Formula; Symmetry; System; experiment; Theory; Remark; Result
rhombohedral SrHfNi₂Sb₂; R3m, No. 160; -; -; PBEsol; -; near-Fermi-level density of states (DOS, window half-width ≈ 0.4 eV) 0.240 states/eV per atom
rhombohedral lithium bismuthate; R3̄, No. 148; -; LiBiO3 (Pccn): optical gap = 1.7 eV (diffuse reflectance); r²SCAN+rVV10; -; theoretical energy band gap 1.73 eV
trigonal ordered Ga₀.₅Al₀.₅BN₂; P3m1, No. 156; (112̄0) facet, 4.3 Å film; -; PBE0@PBE; -; electron affinity (EA) 2.72 eV
monoclinic Si₈C₇Ge; Pm, No. 6; -; -; PBE; -; near-Fermi-level density of states (DOS, window half-width ≈ 0.4 eV) 0.079 states/eV per atom
monoclinic ordered PdPtSi₁.₅Ge₀.₅; Pm, No. 6; -; -; LDA; -; volume per atom 14.9 Å3/atom
zinc-blende indium(III) nitride; -; (110) facet, 8.9 Å film; -; PBE; -; specific surface energy 1.28 J/m^2
trigonal La₃YO₆; P3m1, No. 156; substitutional F on the O site (site 2 of 6), 16.7% F; -; HSE06; doubtful: the moment doesn't fit the electron count, so bands are partly filled on this k-mesh; "theoretical largest eigenvalue gap in the neighborhood of the Fermi level 3.746 eV; theoretical gap between the highest occupied and lowest unoccupied levels 0.000 eV; net magnetic moment of the simulation cell (spin only) 0.874 Bohr magnetons; largest atomic spin magnetic moment 0.300 Bohr magnetons"
cubic Ta₃Cu; Pm3̄m, No. 221; -; -; r2SCAN; -; "near-Fermi-level density of states (DOS, window half-width ≈ 0.2 eV) 1.092 states/eV per atom; average electron speed at the Fermi level 3.856 10⁵ m/s"